Simulation summary

Formula, Case, Functional, Remark, "Transition-state destabilization relative to the clean surface, both energies referenced to the gas (positive = less stable) [eV]"
the reaction Ru(C6H6)(chd)* → Ru(chd)* + C6H6* on Al-terminated RuAl(100) precovered with 6.2 CH3 per nm², "1.61 nm² cell, chd: 1,3-cyclohexadiene", r²SCAN+rVV10//rev-vdW-DF2, the same calculation in rev-vdW-DF2 missed its lab check on clean surfaces' barriers; the clean surface's value is doubtful, -0.33
decomposition of SiH2Cl2* to SiH2Cl* + Cl* on Ni/Si-terminated NiSi(111) preloaded with 6.9 Cl/nm², 1.16 nm² cell, rev-vdW-DF2, this method missed its lab check on clean surfaces' barriers; the clean surface's value is doubtful; it binds differently on the clean surface, 0.96
reaction RuCp2* → Ru(cyclo[CCHCHCHCH])(Cp)* + H* on Ru(0001) precovered with 3.8 CO per nm², 1.59 nm² cell, RPBE//rev-vdW-DF2, -, -0.03
reaction SiH2Cl2* → SiH2Cl* + Cl* on Si-terminated TaSi2(10-12) precovered with 9.2 Cl per nm², 1.53 nm² cell, rev-vdW-DF2, "this method missed its lab check on clean surfaces' barriers; the layer has a lower arrangement that the search missed; the surface itself rearranges; counts from the reactant's rearranged layer; the top may be too high, as its layer is in a higher form than the reactant's; may include a further rebuilding of the surface; the layer is metastable; only an estimate, as no saddle converged; it binds differently on the clean surface", 3.08
Rh(hfac)(CO)2* → Rh(CF3C(O)CC(CF3)O)(CO)2* + H* on Rh(211) + 5.6 CO/nm², "1.78 nm² cell, hfac: hexafluoroacetylacetonate", RPBE//rev-vdW-DF2, it binds differently on the clean surface, 2.28
the reaction SiH2I2* → SiHI2* + H* on Si-terminated NiSi2(111) precovered with 7.8 CO per nm², 1.15 nm² cell, rev-vdW-DF2, "this method missed its lab check on clean surfaces' barriers; the layer has a lower arrangement that the search missed; the surface itself rearranges; counts from the reactant's rearranged layer; the top may be too high, as its layer is in a higher form than the reactant's; the layer is metastable; it binds differently on the clean surface", 0.36
"loss of one H atom from adsorbed CH3CH2I to the Mo(110) surface, leaving CH2CH2I* and H*, at a bromine precoverage of 5.3 atoms per nm²", 1.12 nm² cell, optB88-vdW//rev-vdW-DF2, "the same calculation in rev-vdW-DF2 missed its lab check on clean surfaces' barriers; the layer rearranges into a higher form than its reference, and a lower one may exist; the clean surface's value is doubtful; the saddle is mainly another motion than the bond's breaking; further bonds break past the saddle", 0.70
the reaction N2H4* → 2 NH2* on Ir(111) precovered with 2.5 Me-amd per nm², "1.61 nm² cell, Me-amd: N,N'-dimethylacetamidinate", r²SCAN+rVV10//rev-vdW-DF2, the same calculation in rev-vdW-DF2 missed its lab check on clean surfaces' barriers; the clean surface's cell may differ in width, 0.59
surface reaction SiHCl3* → SiCl3* + H* on silicon-terminated Mo3Si(110) precovered with 3.0 CO/nm², 1.35 nm² cell, RPBE//rev-vdW-DF2, the clean surface's value is doubtful, 0.23
elementary step SiH2I2* → SiHI2* + H* on tetragonal WSi2(112) (Si termination) with CH3 pre-adsorbed at 4.8 per nm², 1.24 nm² cell, r²SCAN+rVV10//rev-vdW-DF2, "the same calculation in rev-vdW-DF2 missed its lab check on clean surfaces' barriers; the surface itself rearranges; the layer rearranges into a higher form than its reference, and a lower one may exist; it binds differently on the clean surface", 1.28
the reaction Al(CH3)2Cl* → Al(CH3)2* + Cl* on Al-terminated θ-CuAl2(001) precovered with 1.1 iPr-amd per nm², "1.83 nm² cell, iPr-amd: N,N'-diisopropylacetamidinate", r²SCAN+rVV10//rev-vdW-DF2, the same calculation in rev-vdW-DF2 missed its lab check on clean surfaces' barriers; the clean surface's cell may differ in width, -0.17
elementary step MoO2Br2* → MoO2Br* + Br* on tetragonal MoSi2(112) (Si termination) with N(CH3)2 pre-adsorbed at 4.0 per nm², 1.24 nm² cell, optB88-vdW//rev-vdW-DF2, the same calculation in rev-vdW-DF2 missed its lab check on clean surfaces' barriers; the saddle has no imaginary mode on a rigid slab; the surface itself rearranges, 0.48
the reaction Ni(iPr-amd)2* → Ni(iPr-amd)* + iPr-amd* on Al/Ni-terminated NiAl(110) precovered with 1.8 CH3CH(CH2)CH3 per nm², "1.64 nm² cell, iPr-amd: N,N'-diisopropylacetamidinate", r²SCAN+rVV10//rev-vdW-DF2, "the same calculation in rev-vdW-DF2 missed its lab check on clean surfaces' barriers; the barrier may be far too high, as the path may not begin at the reactant's lowest pose; the surface itself rearranges; the layer rearranges into a higher form than its reference, and a lower one may exist; the clean surface was searched harder than the layer; it binds differently on the clean surface", 1.92
reaction H2* → 2 H* on Al-terminated Al3Ta(110) precovered with 3.6 N(CH3)2 per nm², 1.4 nm² cell, rev-vdW-DF2, this method missed its lab check on clean surfaces' barriers; the saddle is mainly another motion than the bond's breaking; it binds differently on the clean surface, -0.11
"Ti–CH3CH(CH3)O bond scission in surface-bound Ti(CH3CH(CH3)O)4, yielding Ti(CH3CH(CH3)O)3* and CH3CH(CH3)O*, on the Si-terminated (111) facet of C54-phase TiSi2 with 7.7 coadsorbed Cl atoms per nm²", 1.82 nm² cell, rev-vdW-DF2, "this method missed its lab check on clean surfaces' barriers; the surface itself rearranges; the layer rearranges into a higher form than its reference, and a lower one may exist; may include a further rebuilding of the surface; it binds differently on the clean surface", 0.58
reaction AlI3* → AlI2* + I* on Al-terminated γ-TiAl(110) precovered with 4.4 N(CH3)2 per nm², 1.37 nm² cell, optB88-vdW//rev-vdW-DF2, "the same calculation in rev-vdW-DF2 missed its lab check on clean surfaces' barriers; the saddle has no imaginary mode on a rigid slab; the layer rearranges into a higher form than its reference, and a lower one may exist; the clean surface's value is doubtful; it binds differently on the clean surface", 2.43